Computed values

With PBE, we obtain for cubic ordered Sc0.75In0.25N (space group Pm-3m) (remark: without LO-TO splitting) a maximum zone-center phonon frequency (no LO-TO splitting) of 518 cm-1.
Calculations on monoclinic O10Ta3V (space group Pm) (+2% biaxial strain in the (001) plane, other dimensions held) with SevenNet-0 (machine-learned potential) yield an energy relative to the unstrained structure of 12.38 meV/atom and a mean biaxial stress (tension positive) of 6.091 GPa.
With PBEsol, we obtain for K2Zn6O7 (space group P42/mnm) (-0.75% biaxial strain in the (100) plane) (remark: doubtful: the cell's symmetry or starting geometry may have kept it from a lower structure) a harmonic average of the effective mass of holes over crystal directions of 1.067 m₀ and an energy relative to the unstrained structure of 0.749 meV/atom.
Calculations on tetragonal Hg5S2SeTe2 (space group I4mm) with PBE yield a density ρ of 9.143 g/cm3, a mean distance to the closest neighbouring atom of 2.799 angstrom, a cell length a of 4.172 angstrom, a c lattice constant of 29.25 angstrom and an average distance from the Hg site to its first coordination shell of 2.927 angstrom.
With MACE-MPA-0 (machine-learned potential), we obtain for orthorhombic iron monoboride (FeB) (space group Pnma) (-1.5% biaxial strain in the (001) plane) an energy relative to the unstrained structure of 5.542 meV/atom and a mean biaxial stress (tension positive) of -7.830 GPa.
With EAM (force field), we obtain for orthorhombic MoW6 (space group Fmmm) (-2% biaxial strain in the (010) plane) an energy relative to the unstrained structure of 23.38 meV/atom and a mean biaxial stress (tension positive) of -12.25 GPa.
With mBJ, we obtain for monoclinic GeO8PbSiZr (space group P2) a theoretical energy gap of 2.72 eV.
Calculations on orthorhombic Ba3O9SnTi2 (space group Amm2) with MACE-MPA-0 (machine-learned potential) (remark: without LO-TO splitting) yield a maximum zone-center phonon frequency (no LO-TO splitting) of 707 cm-1.
With PBE, we obtain for tetragonal C4Fe4La (space group P4_2/nmc) an atomic volume of 9.5 Å³ per atom.
Calculations on trigonal ordered Cd0.25Zn0.75O (space group P3m1) with PBE yield an atomic volume of 13.4 Å³ per atom.
With PBEsol, we obtain for rock-salt yttrium nitride (+1.6% biaxial strain in the (001) plane, other dimensions held) an energy relative to the unstrained structure of 8.665 meV/atom and a mean biaxial stress (tension positive) of 6.276 GPa.
With PBE, we obtain for AuAgZn6 (space group R-3m) an average DOS within approximately ±0.2 eV of the Fermi level of 0.223 states/eV per atom.